## α-aluminium oxide, point defect Mo_{Al}, N↑ − N↓ equivalent to 1 μB at q = -2 and 0 μB at q = -3
DFT (r2SCAN) results
remark: one charge would lose its carrier to a band; such energies were too low in their lab check
Franck-Condon photoionization energy for electron release from charge -3: 1.07 eV
vertical luminescence energy for valence-band hole capture, initial defect charge -3: 6.08 eV

## monoclinic HfO2 in P21/c, W on Hf's site next to interstitial H, net spin 2 μB at charge -1 and 1 μB at charge -2, in a metastable form at charge -2
hybrid DFT (HSE06) results
remark: such energies were too low in their lab check
Franck-Condon photoionization energy for electron release from charge -2: 1.36 eV

## hexagonal La2O3 in P-3m1, C on La's site, net spin 1 μB at charge -2 and 2 μB at charge -3, in a metastable form at charge -3
DD-r2SCAN results
remark: it has rearranged away from the named sites; one charge is never the lowest (negative U); the same atoms are lower as another defect; such values missed their lab check
Franck-Condon photoionization energy for electron release from charge -3: 1.77 eV

## monoclinic zirconium oxide in P21/c, point defect Tc_{Zr}, total magnetization (μB): 2 for q = -3, 1 for q = -4, metastable minimum for q = -3
hybrid DFT (HSE06) results
remark: one charge is never the lowest (negative U); such energies were too low in their lab check
Franck-Condon photoionization energy for electron release from charge -4: 1.95 eV

## bixbyite indium sesquioxide, point defect Br_{O}, N↑ − N↓ equivalent to 0 μB at q = +3 and 1 μB at q = +2
DFT (r2SCAN) results
remark: one charge would lose its carrier to a band; the host also self-traps holes; such energies were too low in their lab check
vertical hole photoionization energy of the defect in charge state +3: 1.25 eV

## diamond cubic Si in Fd-3m, C on Si's site next to C on Si's site, net spin 1 μB at charge -1 and 0 μB at charge -2
HISS results
remark: the pair isn't bound at some charges; such values missed their lab check
Franck-Condon photoionization energy for electron release from charge -2: 0.37 eV
vertical luminescence energy for valence-band hole capture, initial defect charge -2: 1.06 eV
vertical hole photoionization energy of the defect in charge state -1: 1.40 eV

## tetragonal strontium titanium oxide, point defect Au_{Ti}, N↑ − N↓ equivalent to 1 μB at q = -2 and 0 μB at q = -3
hybrid DFT (HSE06) results
remark: one charge is never the lowest (negative U); depends on the cell's size; may include a distortion of the host itself; such energies were too low in their lab check
Franck-Condon photoionization energy for electron release from charge -3: 2.60 eV
vertical luminescence energy for valence-band hole capture, initial defect charge -3: 0.75 eV

## bixbyite yttrium(III) oxide, point defect Al_{Y}, Y site surrounded by 6 O atoms averaging 2.28 Å away, m_tot(q = 0) = 0 μB, m_tot(q = -1) = 1 μB
DD-r2SCAN results
remark: such values missed their lab check
Franck-Condon photoionization energy for electron release from charge -1: 2.13 eV